Calculated properties

When AuBr (001) (P4₂/ncm) on a MoTe₂ (0001) (P6₃/mmc) substrate is calculated with r2SCAN+rVV10, the work of interfacial separation is 0.233 J/m^2, the minimum distance across the interface d_min is 3.75 angstrom and the potential step due to the interface dipole is -0.0554 eV.
We ran HISS on ZnTiN₂ [P3m1, No. 156] and found that its calculated electronic band gap at the HISS level is 2.66 eV and its calculated difference between the lowest direct and fundamental band gaps (E_dir − E_g) in HISS is 0.36 eV.
When CuGa₃P₂Se₂ [P-4m2, No. 115] is calculated with DFT-r2SCAN, the atomic volume is 21 Å³ per atom.
When HfSiO₄ with a Nb₃Pb metal gate is calculated with r2SCAN with HSE06 band edges (remark: a learned potential made the glass; doubtful), the Schottky barrier height for holes is 4.33 eV.
We ran r2SCAN+rVV10 on the interface between Ag (001) and TiAl-terminated antiperovskite-type Ti₃AlN (111) and found that its work of separation (WoS) is 2.86 J/m^2, its work of adhesion (limited to the metal's work of cohesion) is 2.59 J/m^2, its Young contact angle θ_Y is 0 deg and its interfacial separation is 2.18 angstrom.
We ran r2SCAN+rVV10 on Hf₃AlC₂ MAX phase [P6₃/mmc, No. 194] and found that its r2SCAN+rVV10 work of adhesion W_ad with Ru(0001) is 5.47 J/m^2.
When the InGaP (43.75% In)/GaAs interface, (110) orientation, at the in-plane lattice constant of AlAs is calculated with HSE06 with spin–orbit coupling, the band offset CBM(GaAs) − CBM(In₀.₄₃₇₅Ga₀.₅₆₂₅P) is -0.171 eV, the band offset VBM(In₀.₄₃₇₅Ga₀.₅₆₂₅P) − VBM(GaAs) is -0.463 eV, the calculated E_g(In₀.₄₃₇₅Ga₀.₅₆₂₅P) is 1.90 eV and the calculated E_g(GaAs) is 1.27 eV.
We ran r2SCAN+rVV10 on W₂C (010) (Pbcn) on a BeS (110) (F-43m) substrate (remark: this method failed a lab check: work of separation) and found that its work of interfacial separation is 2.25 J/m^2.
When Al₂O₃ with a Nb metal gate is calculated with DFT-r2SCAN (remark: a learned potential made the glass), the work function of the separated electrode is 3.79 eV and the work of separation W_sep without relaxation is 2.51 J/m^2.
When Mg (10-11) (P6₃/mmc) on a V₈N (110) (P4₂/mnm) substrate is calculated with r2SCAN+rVV10, the work of interfacial separation is 2.49 J/m^2, the minimum distance across the interface d_min is 2.78 angstrom and the CPD is -0.00639 eV.
We ran r2SCAN+rVV10 on Zr₂Ni (110) (I4/mcm) on a CaPtF₆ (01-12) (R-3) substrate (remark: this method failed a lab check: work of separation) and found that its work of interfacial separation is 6.21 J/m^2.
We ran r2SCAN+rVV10 on P6/mmm NbAu2(11-20) on Pnnm FeP2(101) (remark: this method failed a lab check: work of separation) and found that its work of interfacial separation is 3.24 J/m^2.
We ran r2SCAN+rVV10 with HSE06 band edges on F-43m BeS(111)B on P63/mmc MoSe2(0001) and found that its band offset VBM(BeS) − VBM(MoSe₂) is -0.143 eV and its band offset CBM(BeS) − CBM(MoSe₂) is 2.53 eV.
We ran r2SCAN+rVV10 with HSE06 band edges on TiAl₃ (101) (I4/mmm) deposited on B (11-20) (R-3m) (remark: this method failed a lab check: a barrier's change between two metals on one substrate) and found that its Schottky barrier height for electrons is 1.50 eV and its Schottky barrier height for holes is 0.553 eV.
When RbH (100) (Fm-3m) on a MoS₂ (0001) (R3m) substrate is calculated with r2SCAN+rVV10, the work of interfacial separation is 0.265 J/m^2, the minimum distance across the interface d_min is 3.45 angstrom and the potential step due to the interface dipole is -1.05 eV.
We ran r2SCAN+rVV10 with HSE06 band edges on VRh₃ (110) (Pm-3m) deposited on Lu₂WO₆ (100) (P2/c), lattice match 2 (remark: this method failed a lab check: a barrier's change between two metals on one substrate) and found that its Schottky barrier height for electrons is 0.699 eV and its Schottky barrier height for holes is 4.04 eV.
We ran r2SCAN+rVV10 with HSE06 band edges on the Li₂PdO₂ (001) (Immm)/SiO₂ (10-11) (P3₂21) heterointerface, lattice match 2 and found that its band offset VBM(Li₂PdO₂) − VBM(SiO₂) is 2.40 eV.
We ran DFT-r2SCAN on a film of Y₀.₈In₀.₂O₁.₅ on 4H-SiC (remark: a learned potential made the glass) and found that its gate insulator density ρ_ins is 5.25 g cm⁻³ and its ion-clamped dielectric constant of the insulator is 3.85.
We ran HSE06 with r2SCAN's spin-orbit shift on a Bi₂Te₂Se/WSe₂ van der Waals heterostructure and found that its calculated E_g(WSe₂) is 1.72 eV.
When R-3 CaPtF6(01-12) on C2/m As2Te3(001) is calculated with r2SCAN+rVV10 with HSE06 band edges, the band offset VBM(CaPtF₆) − VBM(As₂Te₃) is -3.78 eV and the band offset CBM(CaPtF₆) − CBM(As₂Te₃) is 0.206 eV.
When Mo (110) (Im-3m) on a SrN₂O₆ (110) (Pa-3) substrate is calculated with r2SCAN+rVV10, the minimum distance across the interface d_min is 1.83 angstrom and the potential step due to the interface dipole is 0.692 eV.
When Pm-3m BaMoO3(111) on I4/mcm Nb5Si3(101) is calculated with r2SCAN+rVV10, the work of interfacial separation is 3.54 J/m^2, the minimum distance across the interface d_min is 2.03 angstrom and the CPD is -0.0355 eV.
When the TlCl (100) (Pm-3m)/Cu₂ZnSnS₄ (100) (I-4) heterointerface is calculated with r2SCAN+rVV10 with HSE06 band edges, the band offset VBM(TlCl) − VBM(Cu₂ZnSnS₄) is -0.579 eV and the band offset CBM(TlCl) − CBM(Cu₂ZnSnS₄) is 0.357 eV.
We ran r2SCAN+rVV10 on Pnma NiGe(011) on Fm-3m Cu(110), fit 3 and found that its work of interfacial separation is 2.87 J/m^2, its minimum distance across the interface d_min is 2.30 angstrom and its CPD is 0.253 eV.